| compound | symmetry | functional | remark | elastic constant C44 [GPa] | Poisson's ratio (Hill average) | longitudinal speed of sound in a polycrystal [km/s] | transverse speed of sound in a polycrystal [km/s] | elastic Debye temperature [K] |
|---|---|---|---|---|---|---|---|---|
| Ir4HgGa3 | P4/mmm | PET-MAD-S 1.6 (machine-learned potential) | - | 67.75 | 0.359 | 4.161 | 1.952 | 267.0 |
| Hf6Ga2Si | P4/mmm | MACE-MPA-0 (machine-learned potential) | - | 13.54 | 0.400 | 3.534 | 1.443 | 175.5 |
| TaZnTl2 | P4/mmm | MACE-MPA-0 (machine-learned potential) | - | 40.64 | 0.396 | 3.080 | 1.277 | 158.8 |
| HfGeO4 (hafnium germanate) | I-4m2 | SevenNet-0 (machine-learned potential) | - | 47.81 | 0.356 | 5.910 | 2.795 | 401.7 |
| ordered Mg0.25Zn0.75Se | P-43m | LDA | - | 31.72 | 0.331 | 4.415 | 2.219 | 259.7 |
| VScO3 | P63/mmc | MACE-MPA-0 (machine-learned potential) | - | 58.93 | 0.375 | 7.304 | 3.267 | 479.2 |
| CsCuSe | P63/mmc | PET-OMAD-S (machine-learned potential) | - | 21.71 | 0.229 | 3.654 | 2.166 | 237.5 |
| SrZnBiSb | I4/mmm | PBEsol | - | 21.48 | 0.269 | 3.086 | 1.736 | 190.2 |
| LiCuHgSiS4 | I-4 | PET-OMat-S+D3(BJ) (machine-learned potential) | - | 31.61 | 0.331 | 4.519 | 2.269 | 282.3 |
| Ba2TiRuO6 | P4/mmm | MACE-MPA-0 (machine-learned potential) | - | 89.84 | 0.290 | 6.435 | 3.501 | 490.8 |
| Ba2NiAl | R3m | MACE-MPA-0 (machine-learned potential) | - | 3.56 | 0.345 | 2.275 | 1.107 | 108.9 |
| In2GaSbAs4 | I-42m | MACE-MPA-0 (machine-learned potential) | - | 10.41 | 0.422 | 3.331 | 1.222 | 133.7 |
| TiNiCo2 | P4/mmm | SevenNet-l3i5 (machine-learned potential) | doubtful: it relaxed to a cell whose proportions differ from the given one's by over 8% | 87.31 | 0.338 | 5.674 | 2.809 | 414.2 |
| Pb2CaNBi | P4/mmm | PET-OMat-S (machine-learned potential) | - | 22.16 | 0.341 | 2.966 | 1.457 | 164.5 |
| ordered W0.625Mo0.375 | P4/mmm | HSEsol | - | 145.2 | 0.286 | 5.809 | 3.178 | 424.1 |
| Ir8Pt | I4/mmm | GFN1-xTB (tight binding) | - | 76.90 | 0.321 | 3.806 | 1.956 | 260.8 |